Computed values

Si(111), with one H on each top Si atom, etch step (*Si)GeI3 + H(g) → *Si• + GeHI3(g) (H• breaking the last Ge-Si back bond, from the Ge side), 1.15 nm² cell / HSE06-D3(BJ)//r²SCAN+rVV10 with a ωB97M-V cluster correction (remark: not checked against measurements) / initial-state adsorption energy E_ads (negative values indicate binding) 0.05 eV / net reaction energy including product desorption, relative to the separated reactants -0.24 eV
gas-phase ion-pair formation e⁻ + tBuCOOH → tBu⁺ + HOCO⁻ + e⁻, parent molecule: pivalic acid / CCSD(T)//ωB97X-D3(BJ) (remark: not checked against measurements) / thermochemical threshold Eth(0 K) 9.20 eV
second intermediate in the aqueous cleavage of the Ta-O bond of TaO(OH)2-OTaO(OH)2 (a cluster model of Ta2O5) by HF with H3O⁺, 3 further explicit waters, etchant at 1 mol/L, its parts already together, a path on which the metal first binds the new group; at this point: with the bond whole and a new group other than water on the metal / B3LYP-D4/C-PCM / Ta–O_LG distance (LG: leaving group) 2.137 angstrom / new Ta–F bond length 1.955 angstrom / angle between the newly bound group and the leaving group at the reaction center 83 deg
amorphous multicomponent oxide with In, Ga and Zn cations in a mole ratio of 3:1:1, O atom (bonded to 1 In, 1 Ga and 2 Zn at 1.87 to 2.31 Å), pristine structure from quench run 3 / HSE06 on r²SCAN geometries (remark: such values missed their lab check; a learned potential made the glass) / oxygen-17 quadrupolar coupling C_Q 3.70 MHz
α-cristobalite SiO2(101) with 4.9 single silanols per nm², reaction Al-O-H* + HfCl4 → Al-O-HfCl3* + HCl (next cycle's ligand exchange; following O-H* + AlMe3 → O-AlMe2* + CH4 and then O-AlMe2* + H2O → O-AlMe(OH)* + CH4 and then O-AlMe(OH)* + H2O → O-Al(OH)2* + CH4; the grafted Al is bonded to one O and one OH of the surface), 1.63 nm² cell / RPBE//r²SCAN+rVV10 (remark: r2SCAN+rVV10 missed its lab check on barriers) / activation energy from the adsorbed state 0.93 eV / ΔETS with reactants at infinite separation as reference 0.56 eV / reverse activation barrier measured from the adsorbed final state 0.03 eV / overall activation energy, largest rise from any state to a later one, with desorption included 0.93 eV
lanthanum-doped wurtzite GaN (16.7% of cation sites), (0001) layer under equibiaxial strain of +2%, one Ga40La8N48 special quasi-random cell, domain-wall-free polarity inversion through the h-BN-like layered structure / r²SCAN+rVV10 (remark: this method missed its lab check; real films switch at far lower fields) / intrinsic Ec from the steepest slope of the path (forward) 34.0 MV/cm / intrinsic coercive field from max. dE/dP along the path, backward switching 34.0 MV/cm
gaseous nPrCHO, name: butanal / B2GP-PLYP-D3(BJ)//ωB97X-D3(BJ) / ionization energy without geometry relaxation 10.02 eV / adiabatic ionisation potential (AIP) 9.81 eV
gaseous SiOCl2, name: dichlorooxosilicon / ωB97M-V//ωB97X-D3(BJ) / ionization energy without geometry relaxation 11.19 eV / adiabatic ionisation potential (AIP) 10.60 eV
bare wurtzite ZnO(10-10), ordered monolayer of the thiol C12H26S (R-SH → RS* + H*, R = dodecyl, H* on a surface anion), 4.47 molecules per nm², 3 per cell / BEEF-vdW on rev-vdW-DF2 geometries (remark: this kind of calculation missed its lab check; such changes were mostly too negative) / ΔΦ (vacuum level shift, no band bending) -0.76 eV
amorphous Si3N4 with 4.3 NH2 and 4.3 NH per nm², inhibitor layer of ethanethiol (bound by EtSH + NH2* → C2H5S* + NH3), 1.16 nm² cell / ωB97M-V//r²SCAN+rVV10 (remark: r2SCAN+rVV10 missed its lab check on layers' densities and losses; one patch of a glass that a learned potential made; the slab has a lower form; this layer may not form) / incremental reaction energy per molecule from 0 to 0.9 molecules per nm² -0.33 eV / incremental reaction energy per molecule from 0.9 to 1.7 molecules per nm² -0.20 eV / incremental reaction energy per molecule from 1.7 to 2.6 molecules per nm² -0.18 eV / incremental reaction energy per molecule from 2.6 to 3.4 molecules per nm² -0.14 eV / incremental reaction energy per molecule from 3.4 to 4.3 molecules per nm² 0.54 eV
InGaZnO4 (P2/m), Hf on In's site next to Hf on In's site, Ga and Zn ordered in rows, charge +2, on the In site with 6 O at 2.17 to 2.23 Å, atom: O with 2 Ga at 1.86 to 2.05 Å and 2 Zn at 2.04 Å, 5.0 Å from the defect / PBEsol ΔSCF on r²SCAN geometries (remark: such values missed their lab check) / oxygen 1s core-electron binding energy minus its value at the same site in the defect-free lattice 0.89 eV / O 1s core-level binding energy shift relative to the average over O sites in the perfect crystal 0.99 eV
surface reaction CH3C* + O* ⟶ CH2C* + OH* on the Ru(10-11) slab / RPBE//rev-vdW-DF2 (remark: not checked against measurements) / reaction energy at infinite separation of the adsorbed species 0.81 eV